First-principles data

Calculations on LiZrIn6 in P4/mmm with DFT-PBEsol yield a bulk modulus of 61 GPa.
Calculations on KLi2LaP2 in P-3m1 with DFT (LDA) yield a bulk modulus of 39 GPa.
With DFT-PBEsol, we obtain for ZrNi2Hg3 in P6/mmm a bulk modulus of 130 GPa.
With DFT-PBEsol, we obtain for KLi6AsO6 in R-3m a bulk modulus of 99 GPa.
With DFT-r2SCAN, we obtain for SrCa2As2 in P-3m1 a bulk modulus of 40 GPa.
With N12, we obtain for B2Al5As4Sb3 in R3m a bulk modulus of 72 GPa.
With DFT (LDA), we obtain for B2NP in Pmn21 a bulk modulus of 238 GPa.
Calculations on Ru3ZrSi2 in P-3m1 with DFT-PBEsol yield a bulk modulus of 249 GPa.
With DFT-PBEsol, we obtain for Lu3Cu2AgO6 in C2/m a bulk modulus of 130 GPa.
Calculations on Sc2SbTe in P4/mmm with DFT-PBEsol yield a bulk modulus of 72 GPa.
Calculations on Ge3S3Se2Te in P3m1 with rVV10 yield a bulk modulus of 38 GPa.
With PET-MAD-S 1.6 (machine-learned potential), we obtain for HfTi2N2 in Immm a bulk modulus of 192 GPa.
Calculations on MgScInZn in Pmmm with DFT-PBEsol yield a bulk modulus of 67 GPa.
Calculations on Sc3Pd2Ni in P4/mmm with SG4 yield a bulk modulus of 121 GPa.
With DFT-PBEsol, we obtain for titanium orthosilicate (TiSiO4) in I-4m2 a bulk modulus of 218 GPa.
Calculations on KNa2Ag3SbP in R3m with DFT-PBEsol yield a bulk modulus of 31 GPa.
Calculations on cubic zinc sulfide with DFT (LDA) yield a bulk modulus of 87 GPa. When it is measured, the bulk modulus is 77.1 GPa (sphalerite, 298 K, adiabatic, from single-crystal constants).
Calculations on TiNb3C2P2 in P3m1 with PET-MAD-S 1.6 (machine-learned potential) yield a bulk modulus of 199 GPa.
Calculations on TaAu5 in P4/mmm with DFT-PBEsol yield a bulk modulus of 185 GPa.
With DFT-PBEsol, we obtain for Ta2NbC2Si in I4mm a bulk modulus of 213 GPa.
Calculations on Ge4TeSSe6 in P3m1 with r2SCAN+rVV10 yield a bulk modulus of 35 GPa.
With DFT-PBEsol, we obtain for PdPbF6 in R-3m a bulk modulus of 62 GPa.
With MACE-MPA-0 (machine-learned potential), we obtain for In2GaNSb2 in P3m1 a bulk modulus of 53 GPa.
With DFT-PBEsol, we obtain for CdAl4As4Se in R3m a bulk modulus of 68 GPa.